Formula & Space group & Case & Functional & Result \\
\hline
hexagonal InGaO3 & - & vanadium-on-Ga substitution, site fraction 1/6 & r²SCAN0 & calculated energy of the lowest unoccupied state relative to the highest occupied state 3.135 eV; net spin magnetic moment per cell 2 μ_B; highest spin magnetic moment among all atomic sites 1.629 μ_B \\
Hg4Zn2Se3Te3 & Pm & S_Se defect (site 1 of 3), site fraction 1/6 & B3PW91 & calculated energy of the lowest unoccupied state relative to the highest occupied state 0.197 eV \\